{"compound": "reaction 1/2 [Cu(Me-amd)]2(g) → Cu(s) + CH3CHNCH3(g) + HCN(g) + 1/2 H2(g)", "system": "Me-amd: N,N'-dimethylacetamidinate", "method": "ωB97M(2) with measured sublimation enthalpies", "remark": "the same calculation in ωB97M-V missed its lab check", "heat of reaction at 298 K (ΔH) [eV]": 1.34}
{"compound": "clean (100) surface of silicon with p(2×2) ordering of buckled dimers", "system": "surface Si atom (bonded to 3 Si, and to I of the adsorbate; 0.4 Å below the adsorbate-free surface's top heavy atom; one of 2 alike) beside intact adsorbed HfI4, adsorption density 0.85 nm⁻²", "method": "PBEsol ΔSCF on r2SCAN+rVV10 geometries", "remark": "its lab check passed, but had no case like this", "BE(Si 2p3/2) relative to E_vac of the surface prior to adsorption (single-line experimental calibration) [eV]": 105.03, "XPS chemical shift of Si 2p3/2 from the substrate component [eV]": 0.69}
{"compound": "initially bare monoclinic HfO2(-111), after replacing 5.3 O per nm² by S", "system": "reaction O(surface) + H2S(g) → S(surface) + H2O(g), 1.31 nm² cell", "method": "RPBE//r2SCAN+rVV10", "remark": "not checked against measurements", "average reaction energy from zero to this coverage [eV]": 0.29, "avg. reaction energy, initial coverage 3.1 nm⁻², final coverage as stated [eV]": 0.64}
{"compound": "bare bixbyite In2O3(111)", "system": "top In atom (originally bonded to 5 O) carrying 3 Cl and 2 NH3 (the surface has 3 H on its O atoms), 1.78 nm² cell", "method": "r2SCAN+rVV10", "Bader charge of the In atom [e]": 1.80, "total Bader charge on the ligands [e]": -1.73, "displacement of the In atom away from the surface [Å]": 2.60, "smallest bond length linking the indium atom to the surface [Å]": 2.17, "residual coordination number of the In atom to the surface": 1}
{"compound": "beta-Si3N4", "space_group": "P63/m", "system": "interstitial Ir, net spin 1 μB at charge +2 and 2 μB at charge +1", "method": "HISS", "remark": "such values missed their lab check", "emission FWHM at 0 K for electron capture in charge state +2 [eV]": 0.66}
{"compound": "amorphous In-Zn oxide (In:Zn = 1:1)", "system": "O atom (neighbours Zn at 2.01 Å (which has 4 O), In at 2.12 Å (5 O), In at 2.24 Å (5 O)), defect-free, quenched sample 1", "method": "r2SCAN ΔSCF", "remark": "not checked against measurements; a learned potential made the glass", "E_B(O 1s) − ⟨E_B(O 1s, defect-free film)⟩ [eV]": -0.09}
{"compound": "gas-phase dissociative ionization e⁻ + PMe3 → PMe2 + CH3⁺ + 2 e⁻", "method": "ωB97M-V//ωB97X-D3(BJ)", "remark": "not checked against measurements", "thermodynamic threshold energy at 0 K [eV]": 12.89}
{"compound": "amorphous Ta₂O₅ with 4.7 OH/nm²", "system": "reaction O-[C3H9Si]* + MoCl5 → O-MoCl4* + [C3H9Si]Cl at a full inhibitor layer of (dimethylamino)trimethylsilane (bound by SiMe3(NMe2) + H* → SiC3H9* + C2H7N; 3.9 per nm²), supercell area 1.27 nm², p_gas = 10 Pa", "method": "transition-state theory on HSE06-D3(BJ)//r2SCAN+rVV10", "remark": "not checked against measurements; a higher saddle may lie on the way; an unconfirmed saddle; one patch of a glass that a learned potential made; other bonds change too; the slab has a lower form; with estimated vibrations", "log10 of the net turnover frequency in s⁻¹ at 250 °C, neglecting competing reactions": -21.3, "log10 of the net turnover frequency in s⁻¹ at 400 °C, neglecting competing reactions": -16.5, "log10 of the net turnover frequency in s⁻¹ at 550 °C, neglecting competing reactions": -13.5}
{"compound": "amorphous InGaZnO4", "system": "In atom (bonded to 5 O; 3.59 Å from the defect) at interstitial H (charge -1; as H on metal; nearest metals Zn at 1.7 Å, Zn at 1.7 Å, Zn at 2.6 Å, Zn at 2.8 Å and Zn at 3.3 Å)", "method": "LAK on r2SCAN geometries", "remark": "such values missed their lab check, which had only other elements; a learned potential made the glass; usually not the lowest form at this charge; includes a lasting rearrangement of the glass", "¹¹⁵In nuclear quadrupole coupling constant (C_Q) [MHz]": 184}
{"compound": "amorphous SiO₂ with 4.1 OH/nm²", "system": "reaction O-H* + TiCl4 → O-TiCl3* + HCl at a full inhibitor layer of acetic acid (bound by AcOH + OH* → C2H3O2* + H2O; 3.4 per nm²), less one molecule per cell,, supercell area 1.45 nm², p_gas = 10 Pa", "method": "transition-state theory on optB88-vdW//r2SCAN+rVV10", "remark": "not checked against measurements; one patch of a glass that a learned potential made; the slab has a lower form; with estimated vibrations", "Arrhenius activation energy E_a with the adsorbed state as initial state, T = 250 °C [eV]": 0.84, "log10 of the rate constant from the adsorbed state in s⁻¹ at 250 °C": 5.0, "log10 of the backward rate constant (s⁻¹) at 250 °C": 6.4, "Arrhenius activation energy of the gaseous product's desorption step, 250 °C [eV]": 0.44, "common logarithm of k_des in s⁻¹ for the volatile product at 250 °C": 10.9, "log10 of the reaction probability at 250 °C": -3.6}
{"compound": "otherwise H-covered Ge(001)-2×1 with its in-plane lattice constant strained by −1.5%", "system": "reaction Cl* + H* → HCl(g) (recombinative desorption) at the two atoms of one dimer (Ge-Cl and Ge-H), 2.48 nm² surface cell", "method": "HSE06-D3(BJ)//r2SCAN+rVV10", "remark": "not checked against measurements", "reaction energy including product desorption [eV]": 2.08, "energy change of reaction up to the adsorbed products [eV]": 1.75, "energy cost of desorbing the gaseous product from the surface [eV]": 0.33}
{"compound": "gas-phase ion-pair formation e⁻ + SnH(NMe2) → Sn(NMe2)⁺ + H⁻ + e⁻", "method": "ωB97M-V//ωB97X-D3(BJ)", "remark": "not checked against measurements", "thermodynamic threshold energy at 0 K [eV]": 8.28}
{"compound": "2H-MoSe₂", "system": "Sn atom occupying a Se lattice site", "method": "HSE06", "remark": "this charge state isn't settled", "shortest Sn–Mo bond length, q = +1 [Å]": 2.94, "magnitude of the Sn displacement from its lattice site for defect charge +1 [Å]": 0.61}
{"compound": "W(110)/amorphous Al₂O₃/W(110) structure with its oxygen content raised by 6.2 atoms per nm²", "system": "interface no. 1", "method": "HSE06", "remark": "one small model of the interface; this method failed its lab check on electron barriers", "valence band offset between the electrode Fermi level and the oxide VBM [eV]": 4.03}
{"compound": "the gas-phase ion-pair formation e⁻ + SiFBr → SiBr⁺ + F⁻ + e⁻", "method": "B2GP-PLYP-D3(BJ)//ωB97X-D3(BJ)", "remark": "not checked against measurements", "thermodynamic threshold energy at 0 K [eV]": 10.08}
{"compound": "polar orthorhombic (Pca21) HfO₂ with Ba on 3.12% of the cation sites and compensating vacancies on 1.56% of the O sites", "system": "(111)-oriented film at 0% biaxial strain, single Hf₃₁BaO₆₃ special quasirandom structure", "method": "r2SCAN", "remark": "not checked against measurements", "lattice parameter a [Å]": 5.268, "b [Å]": 5.034, "unit-cell edge c [Å]": 5.084}
{"compound": "sinoite (Si₂N₂O)", "system": "vacant N site complexed with an O-on-N antisite defect, in the q = 0 charge state", "method": "r2SCAN", "remark": "such values missed their lab check; the frozen core may make Si's shifts 10 to 20% too large", "initial-state ΔBE(Si 2p) vs. defect-free crystal (single atom at r = 3.6 Å from defect center) [eV]": 0.21}
{"compound": "elementary step CH₃CCC(CH₃)O* + * → CH₃CCCCH₃* + O* on Mo(110)", "method": "harmonic transition-state theory on optB88-vdW//rev-vdW-DF2", "remark": "the same calculation in rev-vdW-DF2 missed its lab check on barriers", "log10 k_fwd (s⁻¹) at 200 °C": 11.0, "log10 k_fwd (s⁻¹) at 300 °C": 11.3, "log10 k_fwd (s⁻¹) at 400 °C": 11.6, "log10 k_b (s⁻¹ per site, unit coverages) at 300 °C": -1.5, "log10 of the probability of reaction per surface impingement from the gas at 300 °C": 0.0}
{"compound": "GaAs", "system": "N at an interstitial site, in the q = +1 charge state", "method": "r2SCAN", "remark": "such values missed their lab check; one k-point can split like atoms by about 0.3 eV", "mean initial-state As 3d binding energy shift of 2 atoms at 1.9 Å from the defect centre, relative to the pristine crystal [eV]": 1.02, "initial-state ΔBE(As 3d) vs. defect-free crystal (single atom at r = 3.4 Å from defect center) [eV]": 0.30, "initial-state ΔBE(As 3d) vs. defect-free crystal (single atom at r = 3.6 Å from defect center) [eV]": 0.35, "initial-state ΔBE(As 3d) vs. defect-free crystal (single atom at r = 3.7 Å from defect center) [eV]": 0.15, "initial-state ΔBE(As 3d) vs. defect-free crystal (single atom at r = 4.0 Å from defect center) [eV]": 0.16, "initial-state ΔBE(As 3d) vs. defect-free crystal (single atom at r = 4.2 Å from defect center) [eV]": 0.22}
{"compound": "a Ge dangling bond (backed by two Si and one Ge) near the interface of SiO2 on relaxed Si0.25Ge0.75(001)", "system": "1.4 Å into the Si0.25Ge0.75 from interface 1, total charge 0, reaction: Ge• + HF → Ge-F + H", "method": "HSE06", "remark": "one path at one site in one model; the released atom ends up bonded, not free; not checked against measurements", "activation barrier in the forward direction [eV]": 1.72, "E_a,rev [eV]": 1.28, "ΔE = E_final − E_initial [eV]": 0.44}
{"compound": "amorphous In-Ga oxide (In:Ga = 1:5)", "system": "O atom (bonded to 3 Ga; 3.80 Å from the defect) at interstitial H (charge -1; as a hydroxyl; nearest metals Ga at 2.5 Å, Ga at 2.5 Å, Ga at 2.7 Å, Ga at 3.0 Å and Ga at 3.1 Å)", "method": "r2SCAN", "remark": "not checked against measurements; a learned potential made the glass; metals trap two of the electrons, and in HSE06 such forms are almost never as stable as charge +1; includes a lasting rearrangement of the glass; without the cell's charged background, about 0.2 eV higher per unit of positive charge; with the core hole its sign may differ", "O 1s BE shift (initial state only) vs. mean O BE of the defect-free film [eV]": -0.13, "O 1s binding energy shift in the initial-state approximation, relative to the same atom without the defect [eV]": 0.00}
{"compound": "O-site vacancy in 1:3 In:Zn amorphous oxide (cation atomic ratio)", "system": "number of atoms: 153, sample index: 4", "method": "HSE06 + transition-state theory with r2SCAN prefactors", "remark": "a learned potential made the glass; not checked against measurements", "E_a of defect diffusion in charge state +2, 100–400 °C [eV]": 1.11, "log10 of the frequency factor D_0 for diffusion in cm²/s, charge +2, 100–400 °C": -3.1}
{"compound": "Pca2_1 Hf₀.₅Zr₀.₅O₂(111) ferroelectric capacitor with Rh(111) electrodes under short-circuit boundary conditions", "system": "6 cation planes thick, ordered alloy, fcc Rh strained to fit the film, abrupt single-domain model, polarization counted from cubic fluorite, polarized from bottom to top, with one O vacancy just under cation plane 2 from the bottom (by its place in the cubic fluorite), on a site that is fourfold in the bulk, one per 45 Å², neutral cell", "method": "r2SCAN+rVV10", "remark": "not checked against measurements; the defect is spread over several sites", "uncorrected vacancy formation energy referenced to O₂ at 0 K [eV]": 4.97, "electron donation from the defect to the bottom electrode (BE) atoms by Bader partitioning": 0.77, "defect-to-top-electrode electron transfer (Bader, electrode atoms only)": 0.04}
{"compound": "isolated system of one neutral rhenium atom and one neutral mercury atom", "system": "energies in the center-of-mass system, collision at zero impact parameter, lowest state found", "method": "scalar-relativistic CCSD(T)", "remark": "not checked against measurements; lacks spin-orbit coupling, which matters here", "closest-approach distance at 1 eV [Å]": 2.438, "closest-approach distance at 3 eV [Å]": 2.180, "closest-approach distance at 100 eV [Å]": 1.277}
{"compound": "Σ3 asymmetric tilt grain boundary in face-centred cubic iridium that joins an (445̄) plane to an (2̄2̄7) plane about the [11̄0] tilt axis", "method": "r2SCAN", "nearest-neighbor Ir-Ir distance (shortest) [Å]": 2.52}
{"compound": "amorphous ZrO2 on amorphous Al2O3", "system": "interstitial H (charge -1; 0.3 Å into the amorphous ZrO2 from the interface; nearest its centre are H at 0.0 Å, Al at 1.7 Å and Zr at 1.9 Å) in a stack", "method": "PBEsol on HSE06 geometries", "remark": "atoms' shifts narrowly missed their lab check; one small model of the interface", "defect-induced initial-state O 1s CLS of a single atom at 2.6 Å from the centre of the defect [eV]": -0.12, "defect-induced initial-state O 1s CLS of a single atom at 2.7 Å from the centre of the defect [eV]": -0.18, "defect-induced initial-state Al 2p CLS of a single atom at 2.9 Å from the centre of the defect [eV]": -0.19, "defect-induced initial-state Zr 3d CLS of a single atom at 2.9 Å from the centre of the defect [eV]": -0.19, "defect-induced initial-state O 1s CLS of a single atom at 3.1 Å from the centre of the defect [eV]": -0.06, "defect-induced initial-state Al 2p CLS of a single atom at 3.3 Å from the centre of the defect [eV]": -0.24}
{"compound": "2H-WSe2", "space_group": "P63/mmc", "system": "N on Se's site next to Ta on W's site, 2H polytype, at the measured lattice, charge -1, Cs symmetry, local vibrational mode: the highest of 4", "method": "r2SCAN", "ν_harm(¹⁵N) − ν_harm(¹⁴N) for isotopic substitution of the defect N [cm-1]": -19.6}
{"compound": "elementary reaction NH₃* + Br* → NH₂* + HBr* on ε-TaN(101̄1) with N termination", "method": "RPBE//rev-vdW-DF2", "remark": "not checked against measurements", "energy of reaction with all species adsorbed separately [eV]": 1.61}
{"compound": "HCl on unpassivated IrO₂(110)", "system": "molecularly adsorbed at 0.83 per nm²", "method": "r2SCAN+rVV10", "remark": "the search probably missed a loosely bound state; distant slab atoms move, so it may depend on the cell's size; the thin slab distorts; at best metastable, as a reacted form is lower in r2SCAN+rVV10; a bond of the surface opens", "surface preparation energy (distortion to the adsorption geometry) [eV]": 3.75, "molecular deformation energy on adsorption [eV]": 0.05, "interaction energy between the deformed adsorbate and the deformed surface [eV]": -0.54, "nonlocal vdW term of the adsorption energy [eV]": -0.24, "ΔZPVE upon adsorption [eV]": 0.04, "highest adsorbate harmonic frequency [cm-1]": 2050}
{"compound": "ceria (CeO₂)", "system": "W at an interstitial site, optimal growth conditions for doping, W at -0.29 eV on a chemical-potential scale where the pure element is 0", "method": "r2SCAN with HSE06 band edges", "remark": "a lower state may be missing; an unsure finite-size correction; not checked against measurements", "charge-state +6 formation energy (E_F at the VB maximum) [eV]": -10.54, "charge-state +5 formation energy (E_F at the VB maximum) [eV]": -9.04, "charge-state +4 formation energy (E_F at the VB maximum) [eV]": -7.67, "ΔH_f (E_F = E_VBM + E_g/2) [eV]": -0.41}
{"compound": "clean (010) face of orthorhombic NiSi (Pnma, shortest axis b)", "system": "C atom (in C8H13Pt; bonded to 3 H and Pt; C-Pt 2.06 Å) of reacted Pt(MeCp)Me3 (split into C8H13Pt (on Si) and CH3 (on Si)), adsorption density 0.89 nm⁻²", "method": "r2SCAN on r2SCAN+rVV10 geometries", "remark": "the thin slab distorts; the surface is metastable, as it has a lower form; other products may be lower", "ground-state q_Bader(C) [e]": -0.17, "Bader charge of C with the core hole (hole charge included) [e]": -1.07, "change in adsorbate Bader electron population from the ground state to the core-hole state (overestimates electron transfer)": 0.50}
{"compound": "4H-SiC", "space_group": "P63mc", "system": "interstitial H, 4H polytype, charge 0, spin 1/2, about C3v symmetry, nucleus: Si with 4 C at 1.88 to 1.89 Å, 2.48 Å from the atom with the most spin, mean of 3 alike", "method": "HSE06", "remark": "this charge is never the stable one; the isotropic part lacks core polarization", "²⁹Si principal hyperfine coupling constant (smallest in magnitude) [MHz]": -14.1, "middle principal silicon-29 HFC value by magnitude [MHz]": -14.4, "silicon-29 hyperfine interaction along the principal axis of strongest coupling [MHz]": -18.3}